Computed values

Compound & System & Functional & Remark & Segregation energy ΔE_seg from a bulk Ru substitutional site (negative if bound) [eV] \\
\hline
gallium at the (10-12)[1-210] symmetric tilt grain boundary in hcp ruthenium & Ru substitutional site, 1.9 Å off the boundary plane, 1 solute/0.69 nm² & DFT-r2SCAN & this method missed its lab check & -0.26 \\